clean Rh(111) surface, surface Rh atom (bonded to H and 9 Rh, and to C and B of the adsorbate; 0.1 Å above the adsorbate-free surface's top heavy atom; one of 3 alike) beside intact adsorbed BMe3, surface coverage 1.01 nm⁻² by r²SCAN on r²SCAN+rVV10 geometries -> ground-state q$_{Bader}$(Rh) 0.03 e, Bader charge of Rh with the core hole (hole charge included) -0.08 e
Rh_i in amorphous WN, atom relaxed after insertion at the largest voids, unweighted mean over sites by r²SCAN (remark: a learned potential made the glass) -> q$_{Bader}$(Rh) at the energy minimum -0.07 e, Bader volume of Rh at rest 15.5 Å3, on-site magnetic moment of rhodium in its relaxed configuration 0.0 μ_B, nearest-neighbour distance from Rh at its equilibrium position 2.09 Å
Rh on W's site in amorphous Ni55W45, mean over sites by r²SCAN (remark: a learned potential made the glass) -> Rh Bader charge -0.69 e, Rh Bader volume 16.1 Å3, Rh magnetic moment 0.0 μ_B, nearest-neighbour distance from Rh 2.54 Å
one Rh adatom on unsupported graphene with a tri-vacancy, at the site where it adsorbs by r²SCAN+rVV10 -> Rh Bader charge 0.63 e, Hirshfeld spin population of Rh, N↑ − N↓ 0.30 μ_B, net magnetic moment (spin) 1 μ_B, nearest-neighbour Rh–C distance 2.00 Å
Rh interstitial in hydrogenated amorphous silicon nitride (a-SiN:H, 20 at.% H), for q = -1, averaged over cells with only the lowest-energy site of each counted by r²SCAN (remark: the glass is a bond-switching model) -> Rh Bader charge -0.71 e, net magnetic moment (spin) 0 μ_B
TiSi2 (space group Fddd), Rh migration by the interstitial mechanism, axes a < b < c by r²SCAN -> Bader charge on Rh in the most stable configuration -2.43 e, m_Rh, lowest-energy state 0.0 μ_B, relaxation volume in the lowest-energy state 25.6 Å3, nearest rhodium-silicon separation in the lowest-energy state 2.19 Å, nearest rhodium-titanium separation in the lowest-energy state 2.61 Å
an extra Rh atom in amorphous W2C, relaxed from the largest voids, mean over sites by r²SCAN (remark: a learned potential made the glass) -> QTAIM charge of Rh at the saddle point of the hop with the smallest migration barrier -0.40 e, V$_{Bader}$(Rh) at the lowest-barrier saddle point 15.4 Å3, Rh magmom at the transition state of the easiest hop 0.0 μ_B, nearest-neighbor distance of Rh at the saddle point of the lowest-barrier hop 2.09 Å
one Rh atom on free-standing monolayer h-BN with a Stone-Wales defect, where it lands from below by r²SCAN+rVV10 (remark: the atom heals the defect) -> Rh Bader charge -0.42 e, Hirshfeld spin population of Rh, N↑ − N↓ 0.86 μ_B, net magnetic moment (spin) 1 μ_B, nearest-neighbour Rh–B distance 1.95 Å